First-principles data

an extra Sc atom in organosilicate glass (SiCOH) with one methyl group to each Si (charge +1, mean over cells) was studied in DFT (r2SCAN) (remark: not checked against measurements; the glass is a bond-switching model; a lower path may be missing; a saddle is unconfirmed; charge or spin leaves the guest in some cells), where its barrier to migrate 10 Å from its lowest site equals 4.35 eV.
Within HSE06 ΔSCF on r2SCAN+rVV10 geometries, a Ni atom (in C10H10Ni; bonded to 8 C) of reacted NiCp2 (turned into C11H13Ni (with CH3 from the slab, on Si)) on α-cristobalite SiO2(101) slab terminated by 2.4 Me3SiO and 2.4 OH groups per nm² of surface (coverage 0.61 × 10¹⁴ cm⁻²) (remark: not checked against measurements; one of several forms of this termination; other products may be lower; less sure for a transition metal in a compound) is found to have a core-level Ni 2p3/2 binding-energy shift (relative to Ni bonded to 4 C in gaseous Ni(CO)4) of -2.86 eV.
B on C's site next to Ge on Si's site in 4H-SiC (P63mc) (in its lowest form at each charge) was studied in DD-r2SCAN (remark: not checked against measurements), where its transition level above valence band (0/-1) equals 0.85 eV, its pressure coefficient of the transition level's height above the valence band (0/-1) equals 3 meV/GPa and its pressure coefficient of the transition level's depth below the conduction band (0/-1) equals 0 meV/GPa.
V_B-mediated Sn_B diffusion in boron nitride (No. 216) (path: the lowest for long-range travel, charge -2) was studied in DFT-PBEsol (remark: not checked against measurements), where its lowest principal value of the saddle's elastic dipole less the ground state's orientation average (positive if it expands the crystal) equals -9.5 eV, its middle principal value of the saddle's elastic dipole less the ground state's orientation average (positive if it expands the crystal) equals -1.3 eV and its highest principal value of the saddle's elastic dipole less the ground state's orientation average (positive if it expands the crystal) equals 18.6 eV.